Simulation summary

| Formula | Space group | System | Theory | Remark | Maximum zone-center phonon frequency (no LO-TO splitting) [cm⁻¹] |
|---|---|---|---|---|---|
| ordered WS1.5Te0.5 | Pmc21 | -3.6% uniaxial strain parallel to [100] | PBE+D3(BJ) | without LO-TO splitting | 418 |